DFT results

HSE06-D3(BJ)//r²SCAN+rVV10 gives the reaction Al* + 3 F* + 2 Ga(NMe2)3(g) → Al vacancy + AlF(NMe2)2(g) + 2 GaF(NMe2)2(g) at a top Al atom (originally bonded to 2 O and 2 F) on amorphous Al2O3 with 7.2 F per nm² (1.11 nm² cell) (remark: r2SCAN+rVV10 missed its lab check on which materials etch; one patch of a glass that a learned potential made; the surface is metastable, as it has a lower form) an overall reaction energy per atom removed of 3.73 eV.